DFT results

## As1 Au1 O4 (space group Cc)
r²SCAN+rVV10 results
exfoliation energy: 20.7 meV/Å²
exfoliation energy: 58 meV/atom
layer ionisation energy: 7.96 eV
layer electron affinity: 5.66 eV

## Y4C2Te (space group R-3m)
r²SCAN+rVV10 results
exfoliation energy: 100.8 meV/Å²
exfoliation energy: 175 meV/atom
exfoliation energy from a better stacking: 113.8 meV/Å²
layer states at Fermi level: 0.46 per eV per atom
layer work function: 3.66 eV